DFT results

Cs2SCl4Br2 (I4/mmm)
functional: PET-MAD-S 1.6 (machine-learned potential)
shear modulus (Hill average): 6.97 GPa
Young's modulus (Hill average): 17.32 GPa
elastic constant C11: 22.63 GPa
elastic constant C12: 4.66 GPa
elastic constant C13: 7.99 GPa
elastic constant C33: 15.30 GPa

Pd2TiO6 (P-31m)
functional: PBEsol
shear modulus (Hill average): 107.3 GPa
Young's modulus (Hill average): 277.6 GPa
elastic constant C11: 397.5 GPa
elastic constant C12: 173.4 GPa
elastic constant C13: 176.3 GPa

LuSi2TaO8 (I-4m2)
functional: PET-OMAD-S (machine-learned potential)
shear modulus (Hill average): 97.31 GPa
Young's modulus (Hill average): 254.0 GPa
elastic constant C11: 395.3 GPa
elastic constant C12: 77.14 GPa
elastic constant C13: 140.6 GPa
elastic constant C33: 467.8 GPa

In2Zn2MgO6 (R3m)
functional: MACE-MPA-0 (machine-learned potential)
shear modulus (Hill average): 45.68 GPa
Young's modulus (Hill average): 122.0 GPa
elastic constant C11: 198.9 GPa
elastic constant C12: 123.6 GPa
elastic constant C13: 74.74 GPa
elastic constant C33: 178.5 GPa

KNaI2Cl4 (P-1)
functional: PBEsol
shear modulus (Hill average): 3.85 GPa
Young's modulus (Hill average): 10.22 GPa
highest zone-centre vibration of the computed cell: 262.7 cm⁻¹
energy of mixing from KICl2 and NaICl2 in the C2/c structure: 3.033 meV/atom
Poisson's ratio (Hill average): 0.328
longitudinal speed of sound in a polycrystal: 2.302 km/s

TiRh2Ni (P4/mmm)
functional: SevenNet-l3i5 (machine-learned potential)
shear modulus (Hill average): 67.60 GPa
Young's modulus (Hill average): 183.2 GPa
elastic constant C11: 285.6 GPa
elastic constant C12: 147.7 GPa
elastic constant C13: 188.9 GPa
elastic constant C33: 275.9 GPa

PdMo2V3 (P4/mmm)
functional: PET-MAD-S 1.6 (machine-learned potential)
shear modulus (Hill average): 84.69 GPa
Young's modulus (Hill average): 220.0 GPa
elastic constant C11: 298.9 GPa
elastic constant C12: 139.1 GPa
elastic constant C13: 115.6 GPa
elastic constant C33: 301.1 GPa

AgPdCaSi2 (I-4m2)
functional: PET-OMAD-S (machine-learned potential)
shear modulus (Hill average): 41.96 GPa
Young's modulus (Hill average): 110.3 GPa
elastic constant C11: 149.4 GPa
elastic constant C12: 53.12 GPa
elastic constant C13: 83.64 GPa
elastic constant C33: 161.9 GPa

NbZrLa2Ge2 (Immm)
functional: PET-OMat-S (machine-learned potential)
shear modulus (Hill average): 12.38 GPa
Young's modulus (Hill average): 34.65 GPa
Poisson's ratio (Hill average): 0.400
longitudinal speed of sound in a polycrystal: 3.301 km/s
transverse speed of sound in a polycrystal: 1.350 km/s
elastic Debye temperature: 156.1 K

HgGa4Sb4S (R3m)
functional: PET-OMat-S (machine-learned potential)
shear modulus (Hill average): 25.58 GPa
Young's modulus (Hill average): 64.43 GPa
elastic constant C11: 82.05 GPa
elastic constant C12: 26.12 GPa
elastic constant C13: 23.01 GPa
elastic constant C33: 93.65 GPa

In2AgSc (Fm-3m)
functional: HSE06
shear modulus (Hill average): 19.07 GPa
Young's modulus (Hill average): 52.19 GPa
elastic constant C11: 87.83 GPa
elastic constant C12: 55.39 GPa
elastic constant C44: 21.24 GPa
Poisson's ratio (Hill average): 0.369

Cu2BaSiSe2Te2 (C2)
functional: PET-OMat-S (machine-learned potential)
shear modulus (Hill average): 13.82 GPa
Young's modulus (Hill average): 35.93 GPa
Poisson's ratio (Hill average): 0.300
longitudinal speed of sound in a polycrystal: 3.045 km/s
transverse speed of sound in a polycrystal: 1.627 km/s
elastic Debye temperature: 178.1 K

CaCsAt3 (P6_3/mmc)
functional: PET-MAD-S 1.6 (machine-learned potential)
shear modulus (Hill average): 6.24 GPa
Young's modulus (Hill average): 15.34 GPa
elastic constant C11: 19.93 GPa
elastic constant C12: 5.20 GPa
elastic constant C13: 2.91 GPa
elastic constant C33: 22.87 GPa

PdPtCa4 (C2/m)
functional: PET-OMat-S (machine-learned potential)
shear modulus (Hill average): 4.60 GPa
Young's modulus (Hill average): 12.76 GPa
Poisson's ratio (Hill average): 0.386
longitudinal speed of sound in a polycrystal: 2.518 km/s
transverse speed of sound in a polycrystal: 1.084 km/s
elastic Debye temperature: 114.1 K

Zn2InGa3O8 (R-3m)
functional: PBEsol
shear modulus (Hill average): 75.15 GPa
Young's modulus (Hill average): 196.9 GPa
elastic constant C11: 281.7 GPa
elastic constant C12: 120.2 GPa
elastic constant C13: 108.7 GPa

CdAs2PbO6 (R3)
functional: PBEsol
shear modulus (Hill average): 13.90 GPa
Young's modulus (Hill average): 36.54 GPa
elastic constant C11: 80.26 GPa
elastic constant C12: 46.40 GPa
elastic constant C13: 9.48 GPa

TlMgO6Br (P312)
functional: HSE06
shear modulus (Hill average): 49.01 GPa
Young's modulus (Hill average): 131.3 GPa
elastic constant C11: 252.9 GPa
elastic constant C12: 112.5 GPa
elastic constant C13: 78.26 GPa
elastic constant C33: 200.3 GPa

TiGe2O6 (P-31m)
functional: SevenNet-l3i5 (machine-learned potential)
shear modulus (Hill average): 120.3 GPa
Young's modulus (Hill average): 303.7 GPa
elastic constant C11: 380.5 GPa
elastic constant C12: 151.4 GPa
elastic constant C13: 136.9 GPa
elastic constant C33: 313.1 GPa

AgSr2Br5 (C2/c)
functional: PBEsol
shear modulus (Hill average): 10.73 GPa
Young's modulus (Hill average): 29.03 GPa
Poisson's ratio (Hill average): 0.352
longitudinal speed of sound in a polycrystal: 3.087 km/s
transverse speed of sound in a polycrystal: 1.474 km/s

Sc3As2 (R-3m)
functional: PET-OMAD-S (machine-learned potential)
shear modulus (Hill average): 33.72 GPa
Young's modulus (Hill average): 86.51 GPa
elastic constant C11: 98.69 GPa
elastic constant C12: 40.06 GPa
elastic constant C13: 45.67 GPa
elastic constant C33: 149.9 GPa

CTiV (P-3m1), 2 + 2 superlattice
functional: GFN1-xTB (tight binding)
shear modulus (Hill average): 77.77 GPa
Young's modulus (Hill average): 201.0 GPa
elastic constant C11: 291.4 GPa
elastic constant C12: 105.9 GPa
elastic constant C13: 99.57 GPa
elastic constant C33: 263.1 GPa

WTi2C2Si (P3m1)
functional: PET-MAD-S 1.6 (machine-learned potential)
shear modulus (Hill average): 115.4 GPa
Young's modulus (Hill average): 288.0 GPa
elastic constant C11: 303.5 GPa
elastic constant C12: 102.1 GPa
elastic constant C13: 145.6 GPa
elastic constant C33: 327.4 GPa

Ga5NP3As (R3m)
functional: MACE-MPA-0 (machine-learned potential)
shear modulus (Hill average): 34.12 GPa
Young's modulus (Hill average): 89.49 GPa
elastic constant C11: 121.0 GPa
elastic constant C12: 61.26 GPa
elastic constant C13: 47.66 GPa
elastic constant C33: 157.7 GPa

GaZnCuBa (R3m)
functional: SevenNet-0 (machine-learned potential)
shear modulus (Hill average): 15.45 GPa
Young's modulus (Hill average): 41.62 GPa
elastic constant C11: 82.05 GPa
elastic constant C12: 46.84 GPa
elastic constant C13: 26.69 GPa
elastic constant C33: 58.01 GPa